A C atom (bonded to H and 2 C) of intact adsorbed hexafluoroacetylacetone (enol) on hydroxylated hexagonal La2O3(0001), with 10.0 OH per nm² (coverage 0.83 per nm²) was studied in PBEsol ΔSCF on r2SCAN+rVV10 geometries (remark: not checked against measurements; one of several forms of this termination; the surface is metastable, as it has a lower form; a bond of the surface opens; a little less sure, as it converged slowly), where its ΔBE(C 1s) vs. C bonded to H and 2 C in Hhfac(g) equals -3.93 eV.

C on O's site next to N on O's site in HfO2 in Pca21 (charge 0, at a 4-fold site of O, C1 symmetry) was studied in RPBE at r2SCAN's lattice, where its C–N bond length at the defect equals 1.456 Å.

the combined HF and H₃O⁺ cleavage of the Si-O bond of Si(C₂H₅)(CH₃)₂-OSiH₃, a cluster model of a silylated oxide or low-k film, in water (microsolvated by 3 additional H2O, c(preassociated etchant) = 1 mol/L, direct path without an adduct) was studied in ωB97M-V/C-PCM//B3LYP-D4 (remark: this method missed its lab check), where its ΔG(separated reactants → reactant complex) at 25 °C equals 34.7 kJ/mol, its Gibbs energy at 25 °C of the activated complex (formation of Si–F, rupture of Si–O, 3 hydrogen transfers) taking the separated reactants as zero equals 81.2 kJ/mol and its relative Gibbs energy of the post-reaction complex (25 °C, separated reactants as zero) equals 12.0 kJ/mol.

Within DFT-HSE06, B on Si's site next to Cl on C's site in 4H-SiC in P63mc (4H polytype, charge -1, spin 1/2, on the hexagonal site of C and the quasi-cubic site of Si, about C1 symmetry, nucleus: Cl with 2 Si at 2.14 to 2.44 Å and 1 B at 2.31 Å, part of the defect, 2.44 Å from the atom with the most spin) is found to have a ³⁵Cl quadrupole coupling constant of -21.6 MHz, an EFG asymmetry parameter η of 0.48, a Voronoi atomic spin population ρ of 0.019 electrons, a s-projected spin magnetization within the atom's PAW sphere of 0.005 electrons, a spin-up minus spin-down p occupation in the atom's PAW sphere of 0.011 electrons and an atomic d spin population ρd (PAW sphere) of 0.001 electrons.

Within LAK on r2SCAN geometries, an O vacancy with one H 3.9 Å away (charge 0; as H on metal; the missing O was bonded to 1 In and 3 Zn; the metals nearest to the vacant site are In at 1.9 Å, Zn at 1.9 Å, In at 2.4 Å, In at 2.6 Å and Zn at 3.2 Å) in a-InZnO (In:Zn = 1:2) (remark: not checked against measurements; a learned potential made the glass; it may ionize in a larger cell; this form is never the stable one in HSE06) is found to have an overall ESR hyperfine broadening from In, Ga and H nuclei (standard deviation σ) of 178.5 mT, a standard deviation of the complete electron paramagnetic resonance line shape from hyperfine coupling to all indium, gallium and hydrogen nuclei but the single largest contributor of 5.3 mT and a spin-density participation ratio normalised to a cell of about 160 atoms of 0.072.

Within DFT-r2SCAN, Mg on Zn's site next to interstitial Li in wurtzite ZnO in P63mc (charge +1, Cs symmetry, local vibrational mode: the highest of 5) (remark: may lie within the host's longitudinal optical band) is found to have an angle between the c axis and the displacement of the defect Li atom of 88 °.

An In atom (bonded to 5 O at 2.09 to 2.31 Å) in a-InZnO (In:Zn = 1:3) (defect-free quenched configuration #6) was studied in DFT-r2SCAN (remark: such values missed their lab check, which had only other elements; a learned potential made the glass), where its ¹¹⁵In nuclear quadrupole coupling constant (C_Q) equals -184 MHz and its EFG asymmetry parameter η equals 0.89.

Within RPBE on r2SCAN geometries, vacancy-mediated K diffusion in rhenium in #194 (on the Re sublattice, in a pair with one Re vacancy) (remark: not checked against measurements; may not be converged with the cell's size) is found to have an Eb(solute–vacancy), with Eb > 0 for attraction of 1.90 eV.

Within DFT-r2SCAN, a free-standing (100) nanofilm (thickness 1.83 nm) of Al₂Sc in #227 (19 atomic layers, symmetric Al termination) (remark: not checked against measurements) is found to have an energy per atom relative to the bulk crystal at 0 K (excess atoms referenced to Al metal) of 0.172 eV atom⁻¹ and an E_excess/A_nominal at 0 K (surplus atoms vs. metallic Al) of 1.40 J/m2.

Within binary-encounter-Bethe (BEB) theory on G0W0 levels//ωB97X-D3(BJ), gaseous GaMe2Ph (name: dimethyl(phenyl)gallium) (remark: not checked against measurements) is found to have a total electron impact ionisation cross-section at 70 eV of 24.1 Å², a total electron impact ionisation cross-section at 100 eV of 23.3 Å², a total electron impact ionisation cross-section at 200 eV of 18.5 Å², a total electron impact ionisation cross-section at 500 eV of 11.0 Å² and a total electron impact ionisation cross-section at 1000 eV of 6.74 Å².

Substitutional S on the O site (S_O) in orthorhombic perovskite lead zirconate in #55 (4f site with 2 Zr neighbours at a mean 2.05 Å) was studied in DFT-HSE06 (remark: a lower state may be missing; a further charge may be stable), where its q_max (stable charge states) equals 6 e.

amorphous Al3V (melt-quenched, begun with parallel moments) was studied in DFT-PBEsol (remark: a learned potential made the glass), where its minimum V–V interatomic distance equals 2.24 Å, its shortest V–Al distance equals 2.44 Å and its minimum Al–Al interatomic distance equals 2.48 Å.

B-O bond cleavage in the borosilicate glass cluster model BF₂-OSi(OH)₃ by HF together with HCl in aqueous solution (extra explicit H2O: 3, etchant: 1 mol/L, preassociated, mechanism: associative) was studied in ωB97M-V/SMD//B3LYP-D4 (remark: this method missed its lab check; no saddle was found, so a constrained structure stands in for it), where its electronic energy of TS1 (B–F bond formation and H transfer) relative to the separated reactants equals -52.3 kJ/mol and its electronic energy of the third transition state (B–O bond breaking) with respect to the separated reactants equals -33.1 kJ/mol.

Within LAK on r2SCAN geometries, an O atom (bonded to 1 In and 2 Ga; 2.95 Å from the defect) at an O vacancy holding one H (charge -1; as H on metal; the missing O was bonded to 1 In, 2 Ga and 1 Zn; nearest metals Ga at 1.7 Å, Zn at 2.1 Å, In at 2.3 Å, Ga at 2.6 Å and Ga at 3.4 Å) in amorphous In-Ga-Zn oxide (In:Ga:Zn = 1:4:1) (remark: such values missed their lab check; a learned potential made the glass; metals trap two of the electrons, and in HSE06 such forms are almost never as stable as charge +1; includes a lasting rearrangement of the glass) is found to have a NQCC C_Q for ¹⁷O of 5.81 MHz.

Ti(N(CH₃)₂)Cl₂(ad) → TiCl₂(ad) + N(CH₃)₂(ad) on Ti₅Si₃(0001) (Si/Ti termination) was studied in r2SCAN+rVV10//rev-vdW-DF2 (remark: this method puts whole depositions too far uphill; run without spin, with rev-vdW-DF2's change with spin added; the program warned about an electronic state), where its reaction energy relative to isolated adsorbed species, without coadsorbate interactions equals -0.03 eV.

(Ca, Zr) co-doped layered hexagonal AlN with 16.7% Ca and 16.7% Zr on the cation sites, layers held flat (on a wurtzite-phase (0001) template at -2% epitaxial strain, single quasirandom Al₃₂Ca₈Zr₈N₄₈ supercell) was studied in r2SCAN+rVV10, where its V/N_cation equals 22.09 Å3, its axial ratio equals 1.501 and its mean in-plane stress (tensile positive) equals -28.8 GPa.

the reaction Al(N(CH3)2)(Cp)* → Al(Cp)* + N(CH3)2* on Al/Ru-terminated RuAl(110) was studied in harmonic transition-state theory on RPBE//rev-vdW-DF2 (remark: an adsorbate's ring lies on the surface, and has nearly left its metal; the saddle has no imaginary mode on a rigid slab; a much lower path may exist), where its log10(k1/s⁻¹), forward step, T = 200 °C equals 3.0, its log10(k1/s⁻¹), forward step, T = 300 °C equals 4.8, its log10(k1/s⁻¹), forward step, T = 400 °C equals 6.1 and its log10 of the backward rate constant in site⁻¹ s⁻¹ at 300 °C and unit coverages equals 9.9.

Substitutional Hg on the Ga site (Hg_Ga) in wurtzite gallium nitride in #186 (charge +1, spin 1, about Cs symmetry, nucleus: Ga with 4 N at 1.93 to 1.94 Å, 1.94 Å from the atom with the most spin, mean of 2 alike) was studied in DD-PBE0 on HSE06 geometries (remark: the isotropic part lacks core polarization), where its isotropic hyperfine parameter a(⁶⁹Ga) equals -42.1 MHz and its axial hyperfine coupling constant b of ⁶⁹Ga (with A∥ = a + 2b) equals 0.79 MHz.

Within DD-PBE0 on HSE06 geometries, substitutional Ca on the Al site next to substitutional Si on the Al site (Ca_Al–Si_Al) in w-aluminum nitride (charge +1, spin 1/2, about C1 symmetry, nucleus: Si with 4 N at 1.72 to 1.79 Å, part of the defect, 5.26 Å from the atom with the most spin) is found to have a Voronoi atomic spin population ρ of 0.000 electrons.

Within PBEsol on HSE06 geometries, substitutional Al on the Hf site next to an interstitial H atom (Al_Hf–Hᵢ) in HZO in #7 (polar orthorhombic phase, Hf and Zr in alternate (001) planes, charge +1, spin 1/2, about C1 symmetry, nucleus: Zr with 7 O at 2.04 to 2.29 Å, 2.28 Å from the atom with the most spin) (remark: a lower, rearranged state exists; the isotropic part is numerically unsure by about 3 MHz; the isotropic part lacks core polarization) is found to have an a_iso(⁹¹Zr) of 7.22 MHz.

Vacancy-mediated Cu diffusion in palladium silicide in #189 (on the Pd sublattice, in a pair with one Pd vacancy) was studied in DFT-r2SCAN (remark: not checked against measurements), where its Eb(solute–vacancy), with Eb > 0 for attraction equals 0.03 eV.

Within DD-RSH-CAM, interstitial B in Mg3CdTe4 in P-43m (an ordered alloy) (remark: a lower state may be missing; a charge may not be stable; a further charge may be stable; this method missed its lab check) is found to have a lowest thermodynamically stable charge state of -2 e.

Within DFT-r2SCAN, the 60 Zn atoms in a-GaZnO (Ga:Zn = 1:5) (defect-free quenched configuration #4) (remark: not checked against measurements; a learned potential made the glass) is found to have an average initial-state chemical shift in Zn 1s binding energy for the 4 sites that are 3-fold coordinated by oxygen, referenced to the mean over all zinc sites of 0.66 eV, an average initial-state chemical shift in Zn 1s binding energy for the 53 sites that are 4-fold coordinated by oxygen, referenced to the mean over all zinc sites of -0.03 eV and an average initial-state chemical shift in Zn 1s binding energy for the 3 sites that are 5-fold coordinated by oxygen, referenced to the mean over all zinc sites of -0.28 eV.

Within HSE06 on r2SCAN geometries, a Zn atom (bonded to 4 O at 1.90 to 2.13 Å) in a-GaZnO (Ga:Zn = 1:2) (defect-free quenched configuration #7) (remark: such values missed their lab check; a learned potential made the glass) is found to have a ⁶⁷Zn quadrupolar coupling constant C_Q of 26.3 MHz.